{"compound": "reaction CpH* → (Cp)* + H* on Si-terminated ZrSi2(021) (axes c < a < b)", "method": "RPBE//rev-vdW-DF2", "Ea from the adsorbed reactant [eV]": 0.91, "TS energy vs. gas-phase reactant [eV]": 0.64}
{"compound": "beta-gallium oxide", "space_group": "C2/m", "system": "P atom occupying a Ga lattice site, charge +2, on the Ga site with 4 O at 1.84 to 1.87 Å, atom: O with 1 P at 1.55 Å and 1 Ga at 2.14 Å, 1.6 Å from the defect", "method": "r²SCAN ΔSCF", "remark": "such values missed their lab check", "O 1s core-level shift relative to the same site in the perfect crystal [eV]": 1.76, "O 1s core-level binding energy shift relative to the average over O sites in the perfect crystal [eV]": 1.87, "initial-state contribution to the O 1s core-level shift relative to the same site in the perfect crystal [eV]": 1.24, "final-state contribution to the O 1s core-level shift relative to the same site in the perfect crystal [eV]": 0.52}
{"compound": "a 4-atom Co cluster on monolayer 1T-HfS2", "system": "unreacted with the surface", "method": "GGA-PBEsol", "remark": "the same calculation in r2SCAN+rVV10 missed its lab check; the flat form isn't level", "energy of the heaped or upright form less the flat-lying form [eV]": 2.53}
{"compound": "C2H2 adsorbed on Si-terminated C49-TiSi2(021) (axes a < c < b)", "method": "detailed balance with unit sticking on RPBE//rev-vdW-DF2", "remark": "the same calculation in rev-vdW-DF2 missed its lab check on binding energies", "log10(k_des/s⁻¹) at 200 °C": -0.8, "log10(k_des/s⁻¹) at 300 °C": 2.4, "log10(k_des/s⁻¹) at 400 °C": 4.5}
{"compound": "CuAu-I ordered InGaAs2", "space_group": "P-4m2", "system": "arsenic–gallium divacancy, In and Ga in alternate (001) planes (the real alloy is mostly random), charge -2, atom: As with 1 Ga at 2.42 Å and 2 In at 2.59 Å, 2.3 Å from the defect", "method": "PBEsol ΔSCF on r²SCAN geometries", "remark": "such values missed their lab check; one k-point can split like atoms by about 0.3 eV", "As 3d core-level binding energy shift from the defect-free crystal [eV]": -0.99}
{"compound": "Lu5Au2Te2", "space_group": "Cmce", "system": "r2SCAN-relaxed structure, b < c < a", "method": "LAK", "remark": "without dispersion, so weakly bound layers or chains may lie too far apart", "ballistic conductance per unit area across the (001) plane [×10¹⁵ S/m²]": 0.261, "ballistic conductance per unit area across the (100) plane [×10¹⁵ S/m²]": 0.122, "ballistic conductance per unit area across the (010) plane [×10¹⁵ S/m²]": 0.221, "ballistic conductance per unit area across the (110) plane [×10¹⁵ S/m²]": 0.206, "ballistic conductance per unit area across the (101) plane [×10¹⁵ S/m²]": 0.239, "ballistic conductance per unit area across the (011) plane [×10¹⁵ S/m²]": 0.235}
{"compound": "Ti2N", "space_group": "P42/mnm", "system": "dissolved Si, rich limits set by the pure elements or spontaneous vacancies, ignoring other compounds", "method": "PBEsol on r²SCAN geometries", "remark": "the same calculation in r2SCAN missed its lab check", "equilibrium activation energy for diffusion by the Ti vacancy mechanism, relative to its most stable site (Ti-rich limit) [eV]": 7.69, "N-rich equilibrium activation enthalpy of diffusion via V_Ti, with its most stable site as the zero of energy [eV]": 3.65}
{"compound": "the gas-phase protolysis WF6 + (CH3)3CNH2 → W((CH3)3CNH)F5 + HF", "method": "transition-state theory with Eckart tunneling on PW6B95-D3(BJ)//ωB97X-D3(BJ)", "remark": "the same calculation in ωB97M-V missed its lab check on rates", "log10 of the bimolecular rate constant in cm³/(molecule·s) at 100 °C (high-pressure limit)": -27.7, "log10 of the bimolecular rate constant in cm³/(molecule·s) at 200 °C (high-pressure limit)": -25.1, "log10 of the bimolecular rate constant in cm³/(molecule·s) at 300 °C (high-pressure limit)": -23.3, "log10 of the bimolecular rate constant in cm³/(molecule·s) at 400 °C (high-pressure limit)": -22.1}
{"compound": "the reaction CH2C(CH2)NH2* → CH2C(CH2)NH* + H* on Ni-terminated δ-Ni2Si(100) (axes b < a < c)", "method": "harmonic transition-state theory on optB88-vdW//rev-vdW-DF2", "remark": "the same calculation in rev-vdW-DF2 missed its lab check on barriers", "log10(k1/s⁻¹), forward step, T = 200 °C": 0.7, "log10(k1/s⁻¹), forward step, T = 300 °C": 3.0, "log10(k1/s⁻¹), forward step, T = 400 °C": 4.5, "log10 kb (s⁻¹ per site, unit coverages) at 300 °C": 6.3}
{"compound": "the gas-phase dissociation IrOI⁻ → IrI + O⁻", "method": "ωB97M-V//ωB97X-D3(BJ)", "remark": "not checked against measurements; unsure, as CCSD(T) disagrees; a ground state's spin is unsure", "dissociation energy at 0 K [eV]": 5.91}
{"compound": "Ru(0001) with adsorbed AlHCl2", "method": "optB88-vdW//rev-vdW-DF2", "remark": "the same calculation in rev-vdW-DF2 missed its lab check on binding energies", "harmonic-oscillator adsorption free energy at 10 Pa, 200 °C [eV]": -1.58, "harmonic-oscillator adsorption free energy at 10 Pa, 300 °C [eV]": -1.33, "harmonic-oscillator adsorption free energy at 10 Pa, 400 °C [eV]": -1.08}
{"compound": "anosovite-type tantalum(V) nitride", "system": "Ti atom occupying a Ta lattice site, Wyckoff 4c, coordination shell 6 × N, avg. distance 2.08 Å, μ − μ(element) = -3.09 eV for Ti and -1.68 eV for Ta", "method": "r²SCAN with HSE06 band edges", "remark": "not checked against measurements", "formation energy (charge +3, Fermi level at VBM) [eV]": -0.51, "formation energy (charge +2, Fermi level at VBM) [eV]": 0.57, "formation energy (charge +1, Fermi level at VBM) [eV]": 1.92, "formation energy (charge -1, Fermi level at VBM) [eV]": 2.88, "defect formation energy with EF halfway between the VBM and CBM [eV]": 1.74}
{"compound": "α-alumina", "space_group": "R-3c", "system": "Zr atom occupying an Al lattice site, charge +1, atom: O with 3 Al at 1.85 to 2.01 Å and 1 Zr at 1.98 Å, 2.0 Å from the defect", "method": "HSE06 ΔSCF on r²SCAN geometries", "remark": "such values missed their lab check", "O 1s core-level binding energy shift from the defect-free crystal [eV]": 0.67}
{"compound": "gas-phase protolysis Ru(EtCp)2 + HCOOH → Ru(EtCp)(HCOO) + EtCpH", "system": "EtCpH: 1-ethylcyclopentadiene", "method": "ωB97X-D3(BJ)", "entropy of activation at 298 K and 1 bar (singlet pathway, from separated reactants) [J/(mol K)]": -163.9, "zero-point vibrational energy contribution to the enthalpy of activation from separated reactants along the singlet path [kJ/mol]": -3.7}
{"compound": "Ti(HBr)(NH)Br3* on N/Ti-terminated TiN(100)", "method": "optB88-vdW//rev-vdW-DF2", "remark": "the same calculation in rev-vdW-DF2 missed its lab check", "E_form using solid Ti and HBr, NH3 and H2 gases as references [eV]": -8.25}
{"compound": "4-layer MoS2 with AbA BcB AbA BcB stacking", "system": "site letters run upward through the stack, cations lowercase and anions uppercase", "method": "optB86b-vdW", "remark": "not checked against measurements", "Δz between the facing atomic planes of layers 1 and 2 (bottom layer = 1) [angstrom]": 3.036, "Δz between the facing atomic planes of layers 2 and 3 (bottom layer = 1) [angstrom]": 3.035, "Δz between the facing atomic planes of layers 3 and 4 (bottom layer = 1) [angstrom]": 3.038}
{"compound": "the aqueous cleavage of the Si-N bond of Si(NHSiH3)2(OH)-NHSiH3 (a cluster model of silicon nitride) by H2PO4⁻", "system": "3 further explicit waters, etchant at 1 mol/L, a second alternative to the lowest path found, associative path", "method": "ωB97M-V/C-PCM//B3LYP-D4", "remark": "this method missed its lab check; ωB97M-V's Si-N barriers are far below those from measured etch rates", "ΔG‡(25 °C, largest rise from reactants or any earlier minimum) [kJ/mol]": 79.1}
{"compound": "amorphous In-Ga-Zn oxide (In:Ga:Zn = 1:3:2)", "system": "Ga atom (neighbours O at 1.81, 1.82 and 1.87 Å; H at 1.65 Å; nearest metal Ga at 2.81 Å; 1.65 Å from the defect) at an O vacancy holding one H (charge +1; as H on metal; the missing O was bonded to 3 Ga; nearest metals Ga at 1.7 Å, Ga at 2.0 Å, Ga at 2.2 Å, Ga at 3.5 Å and Ga at 3.5 Å)", "method": "LAK ΔSCF on r²SCAN geometries", "remark": "not checked against measurements; a learned potential made the glass; without the cell's charged background, about 0.2 eV higher per unit of positive charge", "Ga 2p XPS binding energy shift vs. the mean over Ga atoms in the defect-free film [eV]": 0.19}
{"compound": "hydroxylated monoclinic ZrO2(-111), with 4.5 bridging OH per nm²", "system": "reaction O-H* + Ru(EtCp)2 → O-Ru(EtCp)* + EtCpH (Ru(EtCp)2 = bis(ethylcyclopentadienyl)ruthenium) at a full inhibitor layer of acetylacetone (enol) (bound by Hacac + OH* → C5H7O2* + H2O; 3.0 per nm²), less one molecule per cell,, 1.33 nm² cell, gas at 10 Pa", "method": "transition-state theory on HSE06-D3(BJ)//r²SCAN+rVV10", "remark": "not checked against measurements; no saddle was found; the products lie above the transition state; the reference layer relaxed to a lower form; with estimated vibrations", "base-10 logarithm of the reactive sticking coefficient, 250 °C": -18.3}
{"compound": "niobium (Nb)", "method": "r²SCAN", "remark": "not checked against measurements", "Nb-s fraction of the projected DOS at the Fermi energy [%]": 10, "Nb p-state weight in the summed PDOS at EF [%]": 5, "PDOS_Nb-d(EF)/ΣPDOS(EF) [%]": 85}
{"compound": "alpha-quartz silica", "space_group": "P3_221", "system": "defect pair of a C atom occupying an O lattice site and a C atom occupying a Si lattice site, charge +1, spin 1/2, about C1 symmetry, nucleus: O with 1 C at 1.28 Å and 1 Si at 1.71 Å, 2.41 Å from the atom with the most spin", "method": "PBEsol on HSE06 geometries", "Fermi contact hyperfine coupling a_iso of ¹⁷O [MHz]": -3.67, "anisotropic ¹⁷O hyperfine coupling constant b (A∥ = a + 2b) [MHz]": -10.2, "¹⁷O quadrupole coupling constant [MHz]": -7.87, "local spin population from Voronoi analysis [electrons]": 0.055}
{"compound": "amorphous Si2N2O (1.7 NH2/nm², 3.4 OH/nm², 3.4 NH/nm²)", "system": "reaction O-H* + HfCp(NMe2)3 → O-Hf(C5H5)(NMe2)2* + HNMe2 (HfCp(NMe2)3 = (cyclopentadienyl)tris(dimethylamido)hafnium), surface cell area 1.18 nm²", "method": "r²SCAN+rVV10", "remark": "not checked against measurements; its edge-sharing tetrahedra may be unusually reactive; one patch of a glass that a learned potential made; the slab has a lower form", "reaction energy to the adsorbed products, relative to the separated reactants [eV]": -1.96, "ΔEr for non-interacting reactants going to non-interacting products [eV]": -1.54, "desorption energy of the gaseous by-product [eV]": 0.43}
{"compound": "interstitially incorporated W in amorphous Ta4N5", "system": "starting positions at the largest voids, after relaxation, mean over sites", "method": "RPBE on r²SCAN geometries", "remark": "the same calculation in r2SCAN missed its lab check; a learned potential made the glass; the glass settled further at some sites; single hops understate the barrier to diffusion", "minimum migration energy for one hop [eV]": 1.68, "saddle-point solution energy of the lowest-barrier hop vs. bulk W [eV]": 3.14}
{"compound": "clean anatase TiO2(101) surface", "system": "reaction HfCl3* → HfCl2* + Cl* (further dissociation; following HfCl4 → HfCl3* + Cl*; the grafted Hf is bonded to three O of the surface), 1.16 nm² supercell", "method": "RPBE//r²SCAN+rVV10", "remark": "not checked against measurements", "reaction energy [eV]": 0.17, "reaction energy for forming the product at the most favorable site found [eV]": -0.08}
{"compound": "AlN", "space_group": "P63mc", "system": "recoiling Al atom, wurtzite structure, bonded to 4 N, 192-atom cell at 0 K, kicked along [0.78 0.11 -0.89 -1], 52° from pointing at a bonded neighbour, on a line that passes 1.0 Å from the Al atom 4.2 Å ahead, one trajectory after a recoil of 42.8 eV", "method": "r²SCAN molecular dynamics", "number of Al lattice sites left unoccupied": 1, "number of N lattice sites left unoccupied": 0.00, "total number of atoms left in interstitial, off-lattice or antisite positions": 1, "number of replacement atoms (excluding antisites)": 0.00, "final PKA distance d_final from its starting site [angstrom]": 4.4}
{"compound": "a-InGaZnO (In:Ga:Zn = 4:1:1)", "system": "O atom (bonded to 3 In and 1 Zn; 3.05 Å from the defect) at an O vacancy (charge +2; the missing O was bonded to 4 In; nearest metals In at 2.3 Å, In at 2.3 Å, In at 2.5 Å, In at 2.6 Å and Ga at 3.7 Å)", "method": "LAK on r²SCAN geometries", "remark": "such values missed their lab check; a learned potential made the glass", "oxygen-17 quadrupolar coupling C_Q [MHz]": 3.21}
{"compound": "silicon (Si)", "system": "defect pair of a substitutional Sb impurity and Cl at an interstitial site, total spin moment of 1 μB in the +1 charge state and 0 μB in the 0 charge state, with a metastable structure in the 0 charge state", "method": "HSE06", "remark": "one charge is never the lowest (negative U); the pair isn't bound at some charges", "(+/0) donor level above the valence band [eV]": 0.77, "(+/0) donor level below the conduction band [eV]": 0.37}
{"compound": "cubic diamond (carbon)", "system": "Cu at an interstitial site, charge state +1", "method": "GGA-PBEsol", "remark": "from a small supercell, whose images affect the defect strongly; rough, as a distortion around the defect is nearly unstable", "Cu–C bond-stretching stiffness for each of the 4 C atoms closest to Cu [eV/Å²]": 27.2, "radial spring constant between copper and the 5th to 10th closest carbon atoms [eV/Å²]": 11.1}
{"compound": "an adlayer of CH on Cu(111)", "system": "0.9 nm² cell", "method": "rev-vdW-DF2", "remark": "the surface itself rearranges; at best metastable in rev-vdW-DF2", "work function Φ at 8.9 nm⁻² [eV]": 4.13, "adsorbate Bader charge, averaged over the adlayer, at 8.9 adsorbates/nm² [e]": -0.60}
{"compound": "gas-phase dissociative ionization e⁻ + HfCl3(NHtBu) → HfCl3 + NHtBu⁺ (rearranged) + 2 e⁻", "method": "ωB97M-V//ωB97X-D3(BJ)", "remark": "not checked against measurements", "thermodynamic energy threshold E_thr at 0 K [eV]": 9.48}
{"compound": "bare Pt(111) slab", "system": "reaction HfCl4 → HfCl3* + Cl* at a full inhibitor layer of butanethiol (bound by BuSH → C4H9S* + ½ H2; 5.4 per nm²), less one molecule per cell,, 1.67 nm² slab cell, gas phase at 10 Pa", "method": "transition-state theory on r²SCAN+rVV10", "remark": "not checked against measurements; from a constrained structure, not a true saddle; the inhibitors move aside, over an unknown barrier; the top may be a constrained point on the way into the layer; with estimated vibrations", "log10 kr (reverse reaction, kr in s⁻¹) at 250 °C": 9.4, "lg(rf / s⁻¹) per site, reverse reaction excluded, T = 250 °C": 4.0}
{"compound": "the gas-phase reaction NbCl5(PMe3) → NbCl5 + PMe3", "method": "a collision-limit estimate on PBE0-D3(BJ)", "remark": "not checked against measurements", "upper-limit estimate of log10(k∞ / s⁻¹) at T = 200 °C": 3.4, "upper-limit estimate of log10(k∞ / s⁻¹) at T = 300 °C": 5.9, "upper-limit estimate of log10(k∞ / s⁻¹) at T = 400 °C": 7.7}